{"compound": "La₂Sc₃Ni₅", "space_group": "Pmm2", "method": "r²SCAN", "volume [Å³/atom]": 18}
{"compound": "NaSrP", "space_group": "Pnma", "method": "r²SCAN", "volume [Å³/atom]": 25}
{"compound": "Sr₆CoRuSi", "space_group": "P1̄", "method": "r²SCAN", "volume [Å³/atom]": 38}
{"compound": "W2RuC", "space_group": "P-6m2", "method": "r²SCAN", "volume [Å³/atom]": 13}
{"compound": "LuScTcAu", "space_group": "P4/nmm", "method": "PBEsol", "volume [Å³/atom]": 18}
{"compound": "Mn2FeIr", "space_group": "P3121", "method": "r²SCAN", "volume [Å³/atom]": 13}
{"compound": "Ba₆In₄NHOF₂₄", "space_group": "P1", "method": "r²SCAN", "volume [Å³/atom]": 15}
{"compound": "TiCr₂In", "space_group": "I4/mmm", "method": "r²SCAN", "volume [Å³/atom]": 16}
{"compound": "AgCuPtS₂", "space_group": "P4̄m2", "method": "r2SCAN+rVV10", "volume [Å³/atom]": 18}
{"compound": "Nb₄VN₆", "space_group": "P6₃22", "method": "r²SCAN", "volume [Å³/atom]": 11}
{"compound": "ZnBeWMoN₄", "space_group": "P3m1", "method": "r²SCAN", "volume [Å³/atom]": 10}
{"compound": "CrTa₁₁N₁₂", "space_group": "P6̄2m", "method": "r²SCAN", "volume [Å³/atom]": 11}
{"compound": "Mg6Pb2Si", "space_group": "Immm", "method": "r²SCAN", "volume [Å³/atom]": 25}
{"compound": "Nb₅Si₃H", "space_group": "I4/mcm", "method": "r²SCAN", "volume [Å³/atom]": 14}
{"compound": "Cr2NbO6", "space_group": "P2/c", "method": "r2SCAN+U", "volume [Å³/atom]": 11}
{"compound": "HfMoCo₄Zn₂", "space_group": "P4/mmm", "method": "r²SCAN", "volume [Å³/atom]": 13}
{"compound": "V3Fe5Zn2", "space_group": "I4/mmm", "method": "r²SCAN", "volume [Å³/atom]": 14}
{"compound": "ZrFe₂Cu", "space_group": "R3̄m", "method": "r²SCAN", "volume [Å³/atom]": 14}
{"compound": "Fe₃Cu₅", "space_group": "I4/mmm", "method": "r²SCAN", "volume [Å³/atom]": 12}
{"compound": "MoNi2Si2", "space_group": "P21/c", "method": "r²SCAN", "volume [Å³/atom]": 12}
{"compound": "Eu₂Y₂Se₅", "space_group": "Pbam", "method": "r²SCAN", "volume [Å³/atom]": 28}
{"compound": "Nb₁₅Al₃Sn₂", "space_group": "R3̄", "method": "r²SCAN", "volume [Å³/atom]": 18}
{"compound": "MgZn7Se8", "space_group": "F-43m", "method": "r²SCAN", "volume [Å³/atom]": 23}
{"compound": "Gd₂SnO₅", "space_group": "P2₁2₁2₁", "method": "r2SCAN+rVV10", "volume [Å³/atom]": 13}